First-principles data

Formula	Space group	Theory	Remark	top zone-centre optical mode [1/cm]
Rb2K2Sr3CaSb4	Fmm2	r2SCAN	without LO-TO splitting	187
AuB	I4/mmm	PBEsol	without LO-TO splitting	913